DFT results

Q: What does r2SCAN give for P incorporated on the As sublattice (site 2 of 3) in tetragonal lanthanum manganese cobalt arsenide (La₂MnCo₃As₄) (space group P-4m2, tetragonal) (1 in 16) (remark: not the ground state; doubtful: the cells may differ in a second way, such as a distortion that only some of them made, so their differences needn't come from the stated change)?
A: The ΔE_sub is -0.70 eV.